Simulation summary

[rev-vdW-DF2//r2SCAN+rVV10] OH-terminated amorphous SiO2 (4.1 OH nm⁻²), reaction O-H* + SnCl4 → O-SnCl3* + HCl, supercell area of 1.45 nm² (remark: r2SCAN+rVV10 missed its lab check on barriers; a lower path may exist; one patch of a glass that a learned potential made; the slab has a lower form): activation barrier from the adsorbed state = 0.76 eV, apparent barrier (transition state vs. separated reactants) = 0.15 eV
[rev-vdW-DF2//r2SCAN+rVV10] bare WC(0001), ending in W, reaction aniline → NHPh* + H* (by N-H scission), supercell area of 0.88 nm² (remark: r2SCAN+rVV10 missed its lab check on barriers): activation barrier from the adsorbed state = 0.92 eV, apparent barrier (transition state vs. separated reactants) = -2.21 eV
[r2SCAN+rVV10] clean Si(001)-(2×1) with a top layer of Ge, reaction SiHCl3(g) → SiHCl2* + Cl* (dissociative adsorption; the two halves go to the two atoms of one dimer) at whichever two nearby dimer atoms give the lowest path (bare Ge and bare Ge), surface supercell of 2.36 nm² (remark: this method missed its lab check on barriers): activation energy from the adsorbed state = 0.37 eV, apparent activation energy (TS relative to the separated reactants) = -0.05 eV, barrier for the reverse reaction = 1.61 eV, max(Ej − Ei) over all states i and later states j of the reaction path = 0.37 eV
[HSE06-D3(BJ)//r2SCAN+rVV10 with a ωB97M-V cluster correction] (2×1)-reconstructed Si(100) carrying one H on every dimer atom, etch step H2O2(g) → H2O (near the surface, with no covalent bond to it) + O (on the site's own Si and its neighbour Ge), with the surface's Si-Ge (the named bond) parted (the first reaction of H2O2 near the Si-Ge dimer bond of (*Ge)2(*GeH)SiH; Ge in place of three of the site's Si neighbours), cell area 1.18 nm² (remark: r2SCAN+rVV10 missed its lab check on barriers; another bond may react more easily): activation energy from the adsorbed state = 1.29 eV, energy of the transition state relative to the isolated reactants = 1.07 eV, reverse activation barrier, Ea,rev = 5.85 eV, largest cumulative energy rise between any state and a later one on the reaction pathway = 1.29 eV
[RPBE//r2SCAN+rVV10] clean (111) surface of Cu, reaction RuCp2 → Ru(C5H5)* + C5H5* (dissociative adsorption), surface supercell of 0.88 nm² (remark: r2SCAN+rVV10 missed its lab check on barriers; a higher saddle may lie on the way; the saddle covers only a later part of the step; the saddle covers only part of the step): activation energy from the adsorbed state = 2.23 eV, apparent activation energy (TS relative to the separated reactants) = 2.68 eV, reverse reaction barrier measured from an intermediate = 0.84 eV, max(Ej − Ei) over all states i and later states j of the reaction path = 2.68 eV
[rev-vdW-DF2//r2SCAN+rVV10] amorphous HfO2 with 6.7 F per nm², ligand transfer F* + NbCl5 → Cl* + NbFCl4, which hands Cl to a top Hf atom (originally bonded to 5 F and 1 O), 1.19 nm² cell (remark: r2SCAN+rVV10 missed its lab check on barriers; a higher saddle may lie on the way; a lower path may exist; one patch of a glass that a learned potential made; the barrier may be largely the molecule's release from another site; the surface is metastable, as it has a lower form): activation energy from the adsorbed state = 0.80 eV, energy of the transition state relative to the isolated reactants = -0.31 eV, backward barrier from the adsorbed product state = 0.19 eV
[r2SCAN+rVV10] β-Si3N4(0001) terminated with 6.0 NH2 and 6.0 NH groups per nm², reaction N-SiH(NMe2)2* + NH2 → N-Si(NMe2)2* + NH3 (hydrogen abstraction by a radical; following N-H* + SiH(NMe2)3 → N-SiH(NMe2)2* + HNMe2; the grafted Si is bonded to one NH of the surface), simulation cell of area 1.50 nm² (remark: not checked against measurements; no saddle was found): activation barrier (from the start of the path) = 0.00 eV, largest energy rise from any state to any later state along the reaction coordinate, including product desorption = 0.29 eV
[ωB97M-V//r2SCAN+rVV10] clean GaN(10-10) under −3.0% biaxial strain, reaction NH3(g) → NH2* + H* (dissociative adsorption; NH2 goes to the Ga atom and H to the N atom) at two bonded surface atoms (bare Ga and bare N), surface supercell of 1.24 nm² (remark: r2SCAN+rVV10 missed its lab check on barriers): activation energy from the adsorbed state = 1.00 eV, apparent activation energy (TS relative to the separated reactants) = -0.72 eV, barrier for the reverse reaction = 1.86 eV
[rev-vdW-DF2//r2SCAN+rVV10] OH-terminated amorphous Al2O3 (7.2 OH nm⁻²), reaction SiH4 → SiH3* + H*, supercell area of 1.11 nm² (remark: r2SCAN+rVV10 missed its lab check on barriers; includes a surface proton's move; one patch of a glass that a learned potential made; the slab has a lower form): activation barrier from the adsorbed state = 0.94 eV
[optB88-vdW//r2SCAN+rVV10] W(110) (clean surface), reaction LaCp3 → C15H14La* + H* (by C-H scission; LaCp3 = tris(cyclopentadienyl)lanthanum), supercell area of 1.13 nm² (remark: r2SCAN+rVV10 missed its lab check on barriers; crowded by its periodic images; the adsorbed molecule has a nearly broken bond): activation barrier from the adsorbed state = 0.22 eV
[RPBE//r2SCAN+rVV10] InP(001) 2×2 surface under H coverage, reaction Mg(C5H5)2(g) + H* → MgC5H5* + C5H6(g) (exchange with a surface group; the molecule's C atom bonds to the surface group's H atom, and the rest of the molecule stays on the surface) at a surface P atom, one H adsorbed on each dimer, 1.39 nm² slab cell (remark: not checked against measurements): activation energy from the adsorbed state = 0.62 eV, apparent activation energy (TS relative to the separated reactants) = 1.14 eV, backward barrier from the adsorbed products = 0.17 eV, overall barrier height, largest energy difference between any state and a later, higher one, counting desorption = 1.14 eV
[r2SCAN+rVV10] H-covered Ge(001)-2×1, reaction GeH2(g) + H* → GeH3* (insertion in a surface bond) at a surface Ge atom, 2.56 nm² cell (remark: not checked against measurements; no saddle was found; the barrier from the intact adsorbed state is unknown): activation barrier relative to the start of the reaction pathway = 0.00 eV